DFT results

In3Ga3P4As2 in No. 156
functional: PET-MAD-S 1.6+D3(BJ) (machine-learned potential)
softest optical mode frequency at q = 0 (negative if unstable): 34.41 1/cm
average lattice thermal conductivity at 300 K: 18.82 W m-1 K-1
in-plane (⊥ c) lattice thermal conductivity at 300 K: 22.25 W m-1 K-1
c-axis component of the lattice thermal conductivity tensor at 300 K: 11.94 W m-1 K-1
isotropic average of the lattice thermal conductivity tensor at 300 K in the absence of isotopic disorder: 19.04 W m-1 K-1